DFT results

Formula & Space group & System & experimental value & Method & Calculated band gap [eV] \\
\hline
elemental gallium & R-3m & at 2 GPa & Ga (Cmce) at ambient pressure: band gap 0 eV (a metal, no gap) & r²SCAN & 0.00 \\